First-principles data

r2SCAN+rVV10//rev-vdW-DF2 predicts that Al(CH3CH(CH2)CH3)3F* + TaF4* → Al(CH3CH(CH2)CH3)2F* + Ta(CH3CH(CH2)CH3)F4* on the Al-terminated Al3Ta(110) surface (remark: this method puts whole depositions too far uphill) has a reaction energy E_rxn, non-interacting separate adsorbates of -0.50 eV.
r2SCAN+rVV10 predicts that centrosymmetric orthorhombic (Pbcn) HfO2 with Sc dopants on 6.25% and Nb dopants on 6.25% of the metal sites (0 GPa, Hf28Sc2Nb2O64 quasirandom supercell, single configuration) has a Bader charge of Sc (average) of 2.15 e, a Bader charge of Hf (average) of 2.74 e, a Bader charge of Nb (average) of 2.90 e and a Bader charge of O (average) of -1.36 e.
r2SCAN predicts that P on O's site in α-quartz SiO2 in P3221 (net spin 1 μB at charge +4 and 0 μB at charge +3, in a metastable form at charge +4) (remark: it has rearranged away from the named sites; one charge is never the lowest (negative U); an unsure charge correction; one charge would lose its carrier to a band; from an extrapolated curve; such values missed their lab check) has an energy released on relaxing charge state +4 from the equilibrium geometry of charge state +3 to its own of 1.98 eV.
rev-vdW-DF2 gives the band of the bend of OH bonded to two Al (the 4th highest in wavenumber of 6 such; one mode per cell) on amorphous Al2O3 surface carrying 7.2 × 10¹⁴ OH/cm² (simulation cell of 1.1 nm²) (remark: such values missed their lab check in r2SCAN+rVV10; one small patch, and a learned potential made the glass) a harmonic frequency of 941 cm⁻¹.
LAK on r2SCAN geometries predicts that an In atom (neighbours O at 2.13, 2.13, 2.14 and 2.22 Å; H at 1.75 Å; nearest metal In at 3.31 Å; 1.75 Å from the defect) at interstitial H (charge -1; as H on metal; nearest metals In at 1.8 Å, Ga at 2.7 Å, In at 2.9 Å, Ga at 3.3 Å and Ga at 3.7 Å) in a-In–Ga–Zn–O with cation ratio In:Ga:Zn = 2:2:1 (remark: such values missed their lab check, which had only other elements; a learned potential made the glass; usually not the lowest form at this charge; includes a lasting rearrangement of the glass) has a ¹¹⁵In NQCC (C_Q) of -296 MHz and a quadrupolar asymmetry of 0.69.
rev-vdW-DF2 predicts that Al(EtCp)Cl adsorbed on Al/Ni-terminated NiAl(110) has a smallest bond length between Al of the adsorbate and Ni of the surface of 2.44 Å, a minimum Al(ads)-Al(surf) bond distance of 2.83 Å, a smallest bond length between Cl of the adsorbate and Al of the surface of 2.51 Å, a r_max(C–C), adsorbate-internal bonds of 1.53 Å, a maximum Al–C bond distance in the adsorbate of 2.17 Å and an Al–Cl bond length in the adsorbate of 2.31 Å.
r2SCAN+rVV10 gives a freestanding Hf0.5Zr0.5O2 membrane with (101) faces and 8 cation layers, derived from the polar oIII polymorph (Pca2_1) (polarization along c, alternating Hf and Zr planes, 2 O per 37 Å² cell on each surface replaced by 2 F each) (remark: not checked against measurements; it may have no barrier to the lower form; only metastable) an avg. cation Bader charge, cation layer no. 1 from positive polar face of 2.68 e, an avg. cation Bader charge, cation layer no. 2 from positive polar face of 2.69 e, an avg. cation Bader charge, cation layer no. 3 from positive polar face of 2.68 e, an avg. cation Bader charge, cation layer no. 4 from positive polar face of 2.67 e, an avg. cation Bader charge, cation layer no. 5 from positive polar face of 2.67 e and an avg. cation Bader charge, cation layer no. 6 from positive polar face of 2.67 e.
r2SCAN+rVV10 gives wurtzite-type ZnO with cadmium substituted on 25% of the cation sites ((0001)-oriented film at -1% biaxial strain, single Zn36Cd12O48 special quasirandom structure, monodomain) (remark: not checked against measurements) a stiffness coefficient C11 of 186 GPa, a stiffness coefficient C12 of 128 GPa, a stiffness coefficient C13 of 117 GPa, a stiffness coefficient C33 of 204 GPa and a stiffness coefficient C44 of 28 GPa.
r2SCAN gives the (110) twin boundary in B20 CoSi (remark: r2SCAN probably overstates its magnetism; a lower structure may exist) a radius of the largest empty sphere, measured to the nearest atom center of 2.07 Å.
ωB97M-V//ωB97X-D3(BJ) gives gaseous Ni(EtCp)F⁻ (anion of: (ethylcyclopentadienyl)fluoronickel) a ground-state 2S + 1 value of 2.
HSE06-D3(BJ)//r2SCAN+rVV10 gives the reaction As (second layer) + Si (top layer) → As (top layer) + Si (second layer) (direct exchange between the top two layers; the two bonded atoms swap places directly, with no adatom or vacancy to help) on clean Si(001)-(2×1) under +3.0% biaxial strain (surface supercell of 2.51 nm²) (remark: not checked against measurements; a bare dimer is flat rather than buckled in some state; a structure isn't fully relaxed; its electronic state is in doubt; on this stretched face a flat dimer may be lower) an energy change of the reaction of -0.77 eV.
r2SCAN ΔSCF predicts that a Ga atom (neighbours O at 1.83, 1.84, 1.84 and 1.90 Å; nearest metal In at 3.06 Å) in a-In–Ga–Zn–O with cation ratio In:Ga:Zn = 5:1:6 (undefected host, quenched structure no. 3) (remark: not checked against measurements; a learned potential made the glass) has a Ga 2p chemical shift in binding energy, referenced to the average of all Ga sites in the defect-free film of -0.15 eV.
HSE06 (partly with r2SCAN force constants) + T-matrix and Boltzmann transport gives a B dopant on a C site (B_{C}) in 4H-SiC (4H, C(k) site, q = -1, defect concentration 1×10²⁰ cm⁻³, free-carrier scattering neglected, directionally averaged) (remark: the same calculation in r2SCAN missed its lab check on dopants that give free carriers; the defect's scattering is probably a little low; the change in the bonds probably reaches beyond the atoms calculated) a relative decrease in lattice thermal conductivity κL at 300 K of 8.2 % and a 1/κ_defective − 1/κ_pristine at 300 K of 0.19 m K/kW.
HISS predicts that a hole-induced peroxide defect in amorphous InGaZnO4 (self-trapped holes, net charge +2) (localized within a few Å of an O site at the valence band maximum, originally coordinated by one Ga (1.87 Å) and two Zn (1.94, 2.07 Å)) (remark: a learned potential made the glass; not checked against measurements, and a related check on crystals missed; one site in one model) has a (2+/0) CTL below the CBM of 1.94 eV and a (2+/0) CTL above the VBM of 1.45 eV.
HSE06 on r2SCAN geometries predicts that an O atom (of a hydroxyl; neighbours In at 2.24 Å (which has 5 O), In at 2.31 Å (6 O), In at 2.44 Å (5 O); H at 0.972 Å; 0.97 Å from the defect) at interstitial H (charge -1; as a hydroxyl; nearest metals In at 2.6 Å, In at 2.7 Å, In at 2.7 Å, In at 3.2 Å and In at 3.2 Å) in a-In2O3 (remark: such values missed their lab check; a learned potential made the glass; it may ionize in a larger cell; metals trap two of the electrons, and in HSE06 such forms are almost never as stable as charge +1; includes a lasting rearrangement of the glass) has a ¹⁷O C_Q of -6.24 MHz and a quadrupolar asymmetry of 0.37.
optB88-vdW//r2SCAN+rVV10 predicts that the reaction Hf(NO3)4 → HfN4O11* + O* (in which further bonds part too) on clean Ru(0001) surface (supercell area of 1.01 nm²) (remark: not checked against measurements; other bonds change too) has an E(adsorbed products) − E(separated reactants) of -6.58 eV.